Calculated properties

a mean-field microkinetic model on optB88-vdW//rev-vdW-DF2 (worse than guessing on published processes) run on thermal ALD of Ru on Ru(0001) from Ru(CH2CHCH2)2(cod), then O3, then H2, doses: 10 Pa for 2 s then 100 Pa for 10 s then 100 Pa for 10 s, with 5 s purges, cod: 1,5-cyclooctadiene (remark: this model missed its lab check; the model has no sink for the precursor's carbon, so any that stays limits growth; self-limited growth) finished: net areal density of Ru atoms added per cycle at 200 °C = 0.34 atoms/nm², net areal density of Ru atoms added per cycle at 400 °C = 1.2 atoms/nm²